First-principles data

At the DFT (r2SCAN) level, orthorhombic ScMg2Sn3 in Cmmm shows an absorption cross section per particle volume (C_abs/V) for a small sphere immersed in water, 400 to 700 nm of 12 μm²/μm³ and an absorption cross section per particle volume (C_abs/V) for a small sphere immersed in water, 700 to 1350 nm of 3.9 μm²/μm³.

According to DFT (r2SCAN), CaPdGa in Pnma has an absorption cross section per particle volume (C_abs/V) for a small sphere immersed in water, 400 to 700 nm of 27 μm²/μm³ and an absorption cross section per particle volume (C_abs/V) for a small sphere immersed in water, 700 to 1350 nm of 5.5 μm²/μm³.

At the DFT (r2SCAN) level, monoclinic PdAu3Zn2 in C2/m shows an absorption cross section per particle volume (C_abs/V) for a small sphere immersed in water, 400 to 700 nm of 26 μm²/μm³ and an absorption cross section per particle volume (C_abs/V) for a small sphere immersed in water, 700 to 1350 nm of 3.0 μm²/μm³.

According to DFT (r2SCAN), hexagonal SrPt2B in P6_222 has an absorption cross section per particle volume (C_abs/V) for a small sphere immersed in water, 400 to 700 nm of 19 μm²/μm³ and an absorption cross section per particle volume (C_abs/V) for a small sphere immersed in water, 700 to 1350 nm of 5.8 μm²/μm³.

According to DFT (r2SCAN), NdMg3 in Fm-3m has an absorption cross section per particle volume (C_abs/V) for a small sphere immersed in water, 400 to 700 nm of 18 μm²/μm³ and an absorption cross section per particle volume (C_abs/V) for a small sphere immersed in water, 700 to 1350 nm of 5.1 μm²/μm³.

At the DFT (r2SCAN) level, cubic silver selenide (Ag2Se) in Fm-3m shows an absorption cross section per particle volume (C_abs/V) for a small sphere immersed in water, 400 to 700 nm of 13 μm²/μm³ and an absorption cross section per particle volume (C_abs/V) for a small sphere immersed in water, 700 to 1350 nm of 5.5 μm²/μm³.

According to DFT (r2SCAN), tetragonal La2MgCoSn in P4/mmm has an absorption cross section per particle volume (C_abs/V) for a small sphere immersed in water, 400 to 700 nm of 17 μm²/μm³ and an absorption cross section per particle volume (C_abs/V) for a small sphere immersed in water, 700 to 1350 nm of 6.1 μm²/μm³.

According to DFT (r2SCAN), tetragonal Zr2TiN3 in I4/mmm has an absorption cross section per particle volume (C_abs/V) for a small sphere immersed in water, 400 to 700 nm of 55 μm²/μm³ and an absorption cross section per particle volume (C_abs/V) for a small sphere immersed in water, 700 to 1350 nm of 1.7 μm²/μm³.

At the DFT (r2SCAN) level, cubic TiCo3H in Pm-3m shows an absorption cross section per particle volume (C_abs/V) for a small sphere immersed in water, 400 to 700 nm of 7.0 μm²/μm³ and an absorption cross section per particle volume (C_abs/V) for a small sphere immersed in water, 700 to 1350 nm of 1.6 μm²/μm³.

At the DFT (r2SCAN) level, L12 LuAl3 in Pm-3m shows an absorption cross section per particle volume (C_abs/V) for a small sphere immersed in water, 400 to 700 nm of 8.9 μm²/μm³ and an absorption cross section per particle volume (C_abs/V) for a small sphere immersed in water, 700 to 1350 nm of 5.5 μm²/μm³.

According to DFT (r2SCAN), monoclinic Ca2LaRuC4 in C2/m has an absorption cross section per particle volume (C_abs/V) for a small sphere immersed in water, 400 to 700 nm of 16 μm²/μm³ and an absorption cross section per particle volume (C_abs/V) for a small sphere immersed in water, 700 to 1350 nm of 7.2 μm²/μm³.

At the DFT (r2SCAN) level, monoclinic Pa3Be2Si4 in C2/m shows an absorption cross section per particle volume (C_abs/V) for a small sphere immersed in water, 400 to 700 nm of 12 μm²/μm³ and an absorption cross section per particle volume (C_abs/V) for a small sphere immersed in water, 700 to 1350 nm of 6.7 μm²/μm³.

At the DFT (r2SCAN) level, orthorhombic SrPd3Al5 in Cmcm shows an absorption cross section per particle volume (C_abs/V) for a small sphere immersed in water, 400 to 700 nm of 26 μm²/μm³ and an absorption cross section per particle volume (C_abs/V) for a small sphere immersed in water, 700 to 1350 nm of 3.9 μm²/μm³.

According to DFT (r2SCAN), La2GaSn2 in C2/m has an absorption cross section per particle volume (C_abs/V) for a small sphere immersed in water, 400 to 700 nm of 13 μm²/μm³ and an absorption cross section per particle volume (C_abs/V) for a small sphere immersed in water, 700 to 1350 nm of 4.9 μm²/μm³.

At the DFT (r2SCAN) level, monoclinic PdAuSe4 in P2/m shows an absorption cross section per particle volume (C_abs/V) for a small sphere immersed in water, 400 to 700 nm of 16 μm²/μm³ and an absorption cross section per particle volume (C_abs/V) for a small sphere immersed in water, 700 to 1350 nm of 6.8 μm²/μm³.

At the DFT (r2SCAN) level, PdAg2Au in P4/mmm shows an absorption cross section per particle volume (C_abs/V) for a small sphere immersed in water, 400 to 700 nm of 23 μm²/μm³ and an absorption cross section per particle volume (C_abs/V) for a small sphere immersed in water, 700 to 1350 nm of 5.5 μm²/μm³.